First-principles data

Calculations on Fe3Mo2S3 [Imm2] with DFT-r2SCAN (remark: the magnetic order is undecided) yield a total magnetic moment per atom of 0.1 μB/atom.